In experiments on BaAl4 (I4/mmm), the density is 3.54 g/cm³ (X-ray density). We ran r2SCAN on BaAl$_{4}$ [I4/mmm] and found that its mass per unit volume is 3.45 g/cc, its energy relative to the most stable decomposition products is -105 meV atom⁻¹, its cohesive energy E$_{c}$ is 3.56 eV/atom and its total DOS at the Fermi energy is 0.23 per eV per atom.
We ran r2SCAN on Nd$_{2}$(CN$_{2}$)$_{3}$ [R-3c] and found that its mass per unit volume is 3.37 g/cc and its energy relative to the most stable decomposition products is 45 meV atom⁻¹.
We ran r2SCAN+rVV10 on BaInSb [P3m1] and found that its mass per unit volume is 5.79 g/cc, its energy relative to the most stable decomposition products is 65 meV atom⁻¹ and its cohesive energy E$_{c}$ is 3.41 eV/atom.
We ran r2SCAN on MgCd2S3 [Cmc21] and found that its mass per unit volume is 3.91 g/cc, its energy relative to the most stable decomposition products is 8 meV atom⁻¹ and its cohesive energy E$_{c}$ is 3.21 eV/atom.
We ran r2SCAN on TiCoPt [P4/nmm] and found that its mass per unit volume is 11.60 g/cc, its energy relative to the most stable decomposition products is 91 meV atom⁻¹, its cohesive energy E$_{c}$ is 5.61 eV/atom and its total DOS at the Fermi energy is 0.50 per eV per atom.
We ran r2SCAN on Th$_{2}$Cu$_{2}$Pb [P4/mbm] and found that its mass per unit volume is 11.34 g/cc, its energy relative to the most stable decomposition products is 34 meV atom⁻¹, its cohesive energy E$_{c}$ is 4.78 eV/atom and its total DOS at the Fermi energy is 0.70 per eV per atom.
When Bi$_{14}$O$_{20}$(SO$_{4}$) [Cm] is calculated with r2SCAN+rVV10, the mass per unit volume is 8.68 g/cc, the energy relative to the most stable decomposition products is -3 meV atom⁻¹ and the cohesive energy E$_{c}$ is 4.14 eV/atom.
When LiVMoO$_{6}$ [Cm] is calculated with r2SCAN, the mass per unit volume is 3.96 g/cc, the energy relative to the most stable decomposition products is 11 meV atom⁻¹ and the cohesive energy E$_{c}$ is 5.53 eV/atom.
When ScFe$_{3}$Co$_{8}$Ga$_{4}$ [R-3m] is calculated with r2SCAN, the mass per unit volume is 8.46 g/cc, the energy relative to the most stable decomposition products is 35 meV atom⁻¹, the cohesive energy E$_{c}$ is 4.45 eV/atom and the total DOS at the Fermi energy is 0.42 per eV per atom.
We ran r2SCAN on La$_{2}$FeGa$_{10}$ [I4/mmm] and found that its mass per unit volume is 6.83 g/cc, its energy relative to the most stable decomposition products is -3 meV atom⁻¹, its cohesive energy E$_{c}$ is 3.61 eV/atom and its total DOS at the Fermi energy is 0.24 per eV per atom.
When HfWSi [Pnma] is calculated with r2SCAN, the mass per unit volume is 13.15 g/cc, the energy relative to the most stable decomposition products is -34 meV atom⁻¹, the cohesive energy E$_{c}$ is 6.99 eV/atom and the total DOS at the Fermi energy is 0.36 per eV per atom.
When ThUC$_{2}$ [R-3m] is calculated with r2SCAN, the mass per unit volume is 12.15 g/cc, the energy relative to the most stable decomposition products is -17 meV atom⁻¹, the cohesive energy E$_{c}$ is 7.02 eV/atom and the total DOS at the Fermi energy is 0.46 per eV per atom.
We ran r2SCAN+rVV10 on Zn2PN3 [Cmc21] and found that its mass per unit volume is 5.44 g/cc, its energy relative to the most stable decomposition products is -207 meV atom⁻¹ and its cohesive energy E$_{c}$ is 4.15 eV/atom.
We ran r2SCAN on Mg$_{3}$Te$_{2}$Se [Cc] and found that its mass per unit volume is 3.62 g/cc, its energy relative to the most stable decomposition products is 13 meV atom⁻¹ and its cohesive energy E$_{c}$ is 3.22 eV/atom.
As measured, Cu4O3 (I41/amd) has a density of 6.04 g/cm³ (paramelaconite, tetragonal). When paramelaconite (Cu$_{4}$O$_{3}$) is calculated with PBEsol, the mass per unit volume is 6.12 g/cc, the energy relative to the most stable decomposition products is 24 meV atom⁻¹ and the total DOS at the Fermi energy is 0.17 per eV per atom.
We ran r2SCAN on LaCrSe3 [Pnma] and found that its mass per unit volume is 6.23 g/cc, its energy relative to the most stable decomposition products is -13 meV atom⁻¹ and its cohesive energy E$_{c}$ is 4.60 eV/atom.